Task: estimate the Boltzmann equation in r2SCAN result for Ag2ZnSnTeS3 (P1) (temperature: 300).
Answer: mean lattice thermal conductivity at 300 K by the Boltzmann equation in r2SCAN 0.64 W/(m K), lattice thermal conductivity in its worst direction at 300 K by the Boltzmann equation in r2SCAN 0.58 W/(m K), ratio of the best direction's lattice thermal conductivity to the worst's at 300 K by the Boltzmann equation in r2SCAN 1.24, mean width of the phonons, as a share of their frequency, in r2SCAN at 300 K 4.5 % and share of the lattice thermal conductivity that is tunnelling between modes at 300 K by the Boltzmann equation in r2SCAN 15.47 %

Task: estimate the HSE06 hybrid DFT result for olivine-type Mn2SiS4 (Pnma, no. 62).
Answer: mean linear thermal expansion at 300 K in the full quasi-harmonic approximation by HSE06 12.5 10⁻⁶/K and share of the positive part of the expansion at 300 K that modes with a negative Grüneisen parameter cancel, by HSE06 0.00 %

Task: estimate the HSE06 hybrid DFT result for Na2Zn3F8 (C2/m).
Answer: calculated least direct gap 6.89 eV

Q: What does QSGW give for Zn3MoN4 (Pmn21, no. 31)?
A: The least direct gap by QSGW is 4.11 eV.

Q: What does r2SCAN meta-GGA give for Au2S (Pn-3m, no. 224)?
A: The formation energy is -0.1 eV per atom.

Task: estimate the r2SCAN+rVV10 result for Ge3Te4(01-15) surface (R-3m, no. 166).
Answer: work function 4.7 eV

Q: What does r2SCAN meta-GGA give for FeB-type HfB (Pnma)?
A: The ratio of the second-greatest to the greatest of the three principal plasma energies is 0.61, the share of sunlight that a flat surface absorbs is 51 %, the transmittance of daylight through a film 10 nm thick is 31 %, the plasmonic quality −ε1/ε2 at 633 nm is 0.00, the reflectance at 633 nm is 42 % and the contrast of the reflectance between polarisations at 633 nm is 15 points.

Task: estimate the r2SCANh result for LiSO3Cl (C2/m, no. 12).
Answer: calculated least direct gap 6.44 eV, density 1.97 g/cm³ and energy above competing phases -25 meV/atom